Calculated properties

At the r²SCAN level, LaRhAs [P63/mmc] shows a real part of the dielectric constant at a wavelength of 633 nm of -0.36 and an ε″(633 nm) of 12. According to r²SCAN, Zr3Pd4 [R-3] has a real part of the dielectric constant at a wavelength of 633 nm of -1.4 and an ε″(633 nm) of 15. At the r²SCAN+rVV10 level, AgMo6Te6 [C2/m] shows a real part of the dielectric constant at a wavelength of 633 nm of 18 and an ε″(633 nm) of 14. According to r²SCAN, Ba4Ir3O10 [Cmce] has a real part of the dielectric constant at a wavelength of 633 nm of 3.0 and an ε″(633 nm) of 0.37. At the r²SCAN level, Er4RhIn [F-43m] shows a real part of the dielectric constant at a wavelength of 633 nm of 0.82 and an ε″(633 nm) of 14. According to r²SCAN+rVV10, Ba3Pd4Bi4 [Immm] has a real part of the dielectric constant at a wavelength of 633 nm of 0.98 and an ε″(633 nm) of 8.0. According to r²SCAN, FrPbSn [P4/nmm] has a real part of the dielectric constant at a wavelength of 633 nm of 5.5 and an ε″(633 nm) of 6.7. At the r²SCAN level, CaLa2Zn8 [Immm] shows a real part of the dielectric constant at a wavelength of 633 nm of -7.7 and an ε″(633 nm) of 18.